According to PBE+U, tetragonal FeSr$_{2}$Ge$_{2}$O$_{7}$ (P$\bar{4}$2$_{1}$m, No. 113) has an a of 8.373 angstrom and a lattice parameter c of 5.370 angstrom.

Experimentally, Co2Ge (NiAs type, P63/mmc) at ambient pressure has a = 3.917, c = 5.045 Å. Experimentally, Co2Ge (hexagonal, P63/mmc) at ambient pressure has a density of 8.91 g/cm³ (theoretical). According to PBE, hexagonal Co2Ge (P63/mmc) (at 8 GPa) has an a of 3.957 angstrom, a lattice parameter c of 4.934 angstrom, a mass density of 9.457 g cm⁻³, a nearest-neighbor distance averaged over all atoms of 2.345 angstrom, a min. Co–1NN distance of 2.284 angstrom and a first-shell Co bond distance (max.) of 2.596 angstrom.

At the PBE level, rhombohedral Ge$_{3}$C (R3m, No. 160) shows an a of 3.667 angstrom, a lattice parameter c of 18.44 angstrom, a mass density of 5.332 g cm⁻³ and a nearest-neighbor distance averaged over all atoms of 2.149 angstrom.

According to r2SCAN, Cd4SSeTe2 (P3m1) (+0.75% biaxial strain in the (0001) plane) has an a of 4.481 angstrom, a lattice parameter c of 14.42 angstrom, a mass density of 5.404 g cm⁻³, a nearest-neighbor distance averaged over all atoms of 2.685 angstrom, a min. Se–1NN distance of 2.662 angstrom and a first-shell Se bond distance (max.) of 2.702 angstrom.

At the PBEsol level, PbSnSeTe (R3m) (-1.2% biaxial strain in the (0001) plane) shows an a of 4.328 angstrom, a lattice parameter c of 21.72 angstrom, a mass density of 7.529 g cm⁻³, a nearest-neighbor distance averaged over all atoms of 3.034 angstrom, a min. Pb–1NN distance of 3.070 angstrom and a first-shell Pb bond distance (max.) of 3.179 angstrom.

At the PBEsol level, tetragonal ZrHfN$_{2}$F$_{2}$ (P$\bar{4}$m2, No. 115) shows an a of 3.625 angstrom, a lattice parameter c of 5.129 angstrom, a mass density of 8.271 g cm⁻³, a nearest-neighbor distance averaged over all atoms of 2.213 angstrom, a min. N–1NN distance of 2.219 angstrom and a first-shell N bond distance (max.) of 2.222 angstrom.

At the rev-vdW-DF2 level, monoclinic AlB$_{5}$As$_{6}$ (Pm, No. 6) shows an a of 6.112 angstrom, a unit cell dimension b of 3.491 angstrom, a lattice parameter c of 8.634 angstrom, a mass density of 4.782 g cm⁻³, a nearest-neighbor distance averaged over all atoms of 2.108 angstrom and a β angle of the conventional unit cell of 90.35 deg.

At the PBE level, monoclinic Cd$_{2}$Mg$_{2}$Se$_{3}$Te (Cm, No. 8) (+2.4% biaxial strain parallel to (001)) shows an a of 14.94 angstrom, a unit cell dimension b of 4.513 angstrom, a lattice parameter c of 7.411 angstrom, a mass density of 4.340 g cm⁻³, a nearest-neighbor distance averaged over all atoms of 2.664 angstrom and a min. Mg–1NN distance of 2.618 angstrom.

At the LDA level, Sc2InN3 (I4/mmm) shows an a of 3.175 angstrom, a lattice parameter c of 13.57 angstrom, a mass density of 5.988 g cm⁻³ and a nearest-neighbor distance averaged over all atoms of 2.199 angstrom.

At the r2SCAN level, CdSnGe2O7 (C2) (-1% uniaxial strain along [100]) shows an a of 6.843 angstrom, a unit cell dimension b of 8.699 angstrom, a lattice parameter c of 4.883 angstrom, a mass density of 5.705 g cm⁻³, a nearest-neighbor distance averaged over all atoms of 1.817 angstrom and a min. O–1NN distance of 1.741 angstrom.

According to PBE, RuCoNi2Al4 (R-3m) (+1.6% biaxial strain in the (0001) plane) has an a of 4.187 angstrom, a lattice parameter c of 20.09 angstrom, a mass density of 6.292 g cm⁻³, a nearest-neighbor distance averaged over all atoms of 2.484 angstrom, a min. Ru–1NN distance of 2.551 angstrom and a first-shell Ru bond distance (max.) of 2.570 angstrom.

At the PBEsol level, a 2D sheet of Sb$_{2}$S$_{3}$ shows an a of 3.800 angstrom, a unit cell dimension b of 10.71 angstrom, a nearest-neighbor distance averaged over all atoms of 2.505 angstrom and a geometric thickness (center to center of the outermost atoms) of 4.970 angstrom.

According to PBE+U, tetragonal V$_{3}$La$_{2}$K$_{2}$O$_{10}$ (I4/mmm, No. 139) has an a of 3.959 angstrom and a lattice parameter c of 28.91 angstrom.

According to PBE, orthorhombic TiHf$_{3}$O$_{8}$ (Amm2, No. 38) has an a of 3.551 angstrom, a unit cell dimension b of 7.083 angstrom, a lattice parameter c of 10.49 angstrom, a mass density of 8.956 g cm⁻³ and a nearest-neighbor distance averaged over all atoms of 2.002 angstrom.

According to PBE, CuCo5O6 (P3m1) (at 8 GPa) has an a of 3.111 angstrom, a lattice parameter c of 15.66 angstrom, a mass density of 5.745 g cm⁻³, a nearest-neighbor distance averaged over all atoms of 1.908 angstrom and a mean distance between the copper site and the 4 closest atoms of 1.960 angstrom.

At the PBEsol level, orthorhombic Pt$_{2}$CoNi (Cmmm, No. 65) (+1% biaxial strain parallel to (010)) shows an a of 5.398 angstrom, a unit cell dimension b of 7.140 angstrom, a lattice parameter c of 2.697 angstrom, a mass density of 16.22 g cm⁻³, a nearest-neighbor distance averaged over all atoms of 2.613 angstrom and a min. Ni–1NN distance of 2.613 angstrom.